Calculated properties

crystal, space group, system, theory, result
rhombohedral double perovskite TaBiBa2O6, -, (10-10) plane strained biaxially by -3%, CHGNet 0.3.0 (machine-learned potential), strain-induced change in total energy 10.70 meV/atom; ⟨σ_∥⟩ (tension positive) -3.937 GPa
HfTi3CN3, No. 38, (100) plane strained biaxially by +0.75%, PET-OMat-S (machine-learned potential), strain-induced change in total energy 1.788 meV/atom; ⟨σ_∥⟩ (tension positive) 3.685 GPa
ScTaCl8, P2, -1% biaxial strain in the (001) plane, PBE+D3(BJ), strain-induced change in total energy 0.619 meV/atom; ⟨σ_∥⟩ (tension positive) -0.384 GPa
InNb4C3, No. 194, +0.8% [0001] uniaxial strain, SevenNet-l3i5 (machine-learned potential), strain-induced change in total energy 0.753 meV/atom; tension-positive uniaxial stress 2.223 GPa
CuAl, No. 11, (010) plane strained biaxially by +1%, PET-MAD-S 1.6 (machine-learned potential), strain-induced change in total energy 1.403 meV/atom; ⟨σ_∥⟩ (tension positive) 1.637 GPa
ordered Rb0.5Na0.5HO, No. 6, -2% [001] uniaxial strain, PBEsol, strain-induced change in total energy 0.829 meV/atom; tension-positive uniaxial stress -0.645 GPa
HgCd6Te7, No. 160, -3% [0001] uniaxial strain, PET-OMat-S (machine-learned potential), strain-induced change in total energy 4.773 meV/atom; tension-positive uniaxial stress -1.414 GPa
ordered NbWAs1.5P2.5, No. 8, -1% [010] uniaxial strain, PET-OMat-S (machine-learned potential), strain-induced change in total energy 0.820 meV/atom; tension-positive uniaxial stress -1.674 GPa